| crystal | symmetry | theory | energy of formation [eV/atom] |
|---|---|---|---|
| TiRh4Zn2Ga | P4/mmm | DFT (r2SCAN) | -0.78 |
| monoclinic AuCs₄IBrCl | P2/m, #10 | PET-MAD-S 1.6 (machine-learned potential) | -1.64 |